Compound; Symmetry; Functional; Result
BaZnMo2O8; #164; r2SCAN; "elastic modulus c11 110 GPa; elastic modulus c12 63.7 GPa; elastic modulus c13 41.8 GPa; elastic modulus c33 80.5 GPa; elastic modulus c44 18.3 GPa; elastic modulus c14 4.4 GPa"
BaIr2Ga2; #139; r2SCAN; "absorptive part of the interband relative permittivity at 3 eV 11; absorptive part of the interband relative permittivity at 5 eV 6.5"
YbAgMo2O8; I-4; r2SCAN; "closest Mo–O contact distance 1.78 angstrom; closest Yb–O contact distance 2.36 angstrom; closest Ag–O contact distance 2.47 angstrom"
MgPt3Zn2; #65; r2SCAN; "real part of the relative permittivity at 633 nm -6.4; dielectric loss factor ε″ at 633 nm wavelength 16"